r2SCAN+rVV10 predicts that iodine on the sulfur site in CdI2-type hafnium disulfide has a r<sub>min</sub>(I–Hf), charge state q = +1 of 2.94 angstrom and an off-center displacement of I (charge state +1) of 0.36 angstrom.